First-principles data

[DFT (r2SCAN)] BaRh2B2 (space group I4/mmm): net moment = 0.00 μB per atom
[r²SCAN+rVV10] SbSI (space group F-43m, #216): density = 4.48 g/cm³, cohesive energy = 2.76 eV/atom [expt.: SbSI (Pnma): density = 5.33 g/cm³ (308 K, X-ray)]
[DFT (r2SCAN)] HfZrSe3 (space group C2/m, #12): net moment = 0.00 μB per atom
[DFT (r2SCAN)] Nb4NiGe (space group P4/mcc, #124): volume = 16.3 Å³ per atom
[hybrid DFT (HSE06)] Na5H5B6O14 (space group P-1, #2) (remark: without LO-TO splitting): top optical phonon = 3321 cm⁻¹
[r²SCAN+rVV10, from the Fermi surface] Li5Al6H2F2 (space group R-3m, #166): mean plasma frequency = 5.66 eV
[DFT (PBEsol)] KMoO3 (space group Pm-3m), wavelength: 633, thickness: 10: redness a* = 70, yellowness b* = -3, chroma C* = 70, share of sunlight that a flat surface absorbs = 38 %, transmittance of daylight through a film 10 nm thick = 97 %, width of the hyperbolic range of photon energy = 0.00 eV
[r²SCAN+rVV10] LiBeBN2 (space group Pmma, #51): volume = 8.4 Å³ per atom
[r²SCAN+rVV10] NaPaKr2Cl6 (space group Fm-3m, #225): change of the mean refractive index with pressure = 38.38 10⁻³ per GPa, largest stress-optic coefficient = 29.6 per TPa, largest acousto-optic figure of merit for longitudinal sound = 43.39 10⁻¹⁵ s³/kg, largest Brillouin figure n⁷p²/ρv = 284 10⁻⁹ m² s/kg
[r²SCAN+U] Ni2GeO4 (space group Fd-3m, #227): energy of formation = -1.59 eV per atom
[hybrid DFT (HSE06)] Sr2AuH3 (space group P-3m1, #164): net moment = 0.00 μB per atom
[hybrid DFT (HSE06)] Sr2GaTaO6 (space group I4/m, #87): energy of formation = -2.86 eV per atom
[r²SCAN+rVV10] Nb2CCl2 (space group R-3m, #166): net moment = 0.00 μB per atom
[DFT (r2SCAN)] Nb (space group Im-3m), (110) surface: surface energy = 2.21 J/m² [expt.: Nb (Im-3m): mean surface energy = 2.21 J/m² (at melting point, in vacuum, zero creep)]
[r²SCAN+rVV10, from the Fermi surface] Li2Al (space group Cmcm, #63): mean plasma frequency = 5.31 eV
[DFT (r2SCAN)] Ta6NbGe (space group I212121, #24): energy of formation = -0.16 eV per atom
[r²SCAN+rVV10] Ta3O7F (space group Pmma, #51) (remark: without LO-TO splitting): top optical phonon = 956 cm⁻¹
[DFT (r2SCAN)] TcH (space group R-3m, #166): net moment = 0.00 μB per atom
[DFT (r2SCAN)] Ba7HfSn6O21 (space group R-3m): mean electron mass = 0.28 electron masses
[DFT (r2SCAN)] NaPa3O8 (space group C2/m, #12): electronic permittivity by r2SCAN = 5.22
[r²SCAN+rVV10] Ag2ZnTeI2 (space group P63mc, #186): density = 5.74 g/cm³, energy above competing phases = 49 meV/atom, cohesive energy = 2.57 eV/atom
[r²SCAN+rVV10] HgIn2TaSe2 (space group P-6m2, #187): lowest optical vibration at Γ = -8 cm⁻¹, highest vibration at Γ, without the longitudinal shift = 291 cm⁻¹
[DFT (r2SCAN)] NaLiHg2 (space group P4/mmm): theoretical band gap = 0.00 eV
[DFT (r2SCAN)] kyawthuite (BiSbO4) (space group C2/c, #15): density = 8.31 g/cm³, energy above competing phases = -73 meV/atom, cohesive energy = 4.21 eV/atom
[DFT (r2SCAN)] BaAgH3 (space group Pm-3m, #221): energy of formation = -0.34 eV per atom
[DFT (r2SCAN)] Pb2ZrSn4F16 (space group C2/c, #15): electronic permittivity = 3.22
[DFT (r2SCAN)] RbAl3P6O20 (space group C2221, #20): density = 2.91 g/cm³, energy above competing phases = -7 meV/atom, cohesive energy = 5.64 eV/atom
[hybrid DFT (HSE06)] LiYCl2 (space group P63/mmc): theoretical band gap = 0.51 eV
[hybrid DFT (HSE06)] LiIn(CO3)2 (space group R-3, #148): theoretical band gap = 5.41 eV
[DFT (r2SCAN)] Al15AsO24 (space group R3, #146): electronic permittivity by r2SCAN = 3.34
[anisotropic Eliashberg theory in r²SCAN] ErNb4C5 (space group C2/m): superconducting temperature by anisotropic Eliashberg theory in r2SCAN = 15.3 K
[DFT (r2SCAN)] Ca2ThTe4 (space group Cmmm): volume = 37.3 Å³ per atom